Simulation summary

BaWTeO5F2 (P2_1/c, monoclinic) by DFT (r2SCAN) → bulk modulus 44 GPa
Mg3Ga (Pm-3m, cubic) by DFT (r2SCAN) → bulk modulus 47 GPa
Ti2Bi (I4/mmm, tetragonal) by r²SCAN+rVV10 → bulk modulus 86 GPa
TiTa3Si2 (Fmm2, orthorhombic) by DFT (r2SCAN) → bulk modulus 209 GPa
InV2O5 (Cmcm, orthorhombic) by r²SCAN+U → bulk modulus 174 GPa
LiNi2Cu3 (P4mm, tetragonal) by r²SCAN+rVV10 → bulk modulus 140 GPa
InS (Pnnm, orthorhombic) by DFT (r2SCAN) → bulk modulus 27 GPa
LiNiIn4 (I4/mcm, tetragonal) by r²SCAN+rVV10 → bulk modulus 61 GPa
Rb2Gd2Sb2Se9 (C2/m) by r²SCAN+rVV10 → bulk modulus 31 GPa
Zr2Se2S (C2/m, monoclinic) by r²SCAN+rVV10 → bulk modulus 81 GPa
Al5Sb3Te3 (Cm, monoclinic) by r²SCAN+rVV10 → bulk modulus 42 GPa
Sc2PtSi3 (Fmmm, orthorhombic) by DFT (r2SCAN) → bulk modulus 123 GPa
LaAsP4 (P2_1/m, monoclinic) by DFT (r2SCAN) → bulk modulus 59 GPa
Bi2SeS2 (R-3m, rhombohedral) by r²SCAN+rVV10 → bulk modulus 35 GPa
Pd7CdAs2 (I4/mmm, tetragonal) by DFT (r2SCAN) → bulk modulus 151 GPa
Ba2Mg15Al2 (R-3m) by DFT (r2SCAN) → bulk modulus 35 GPa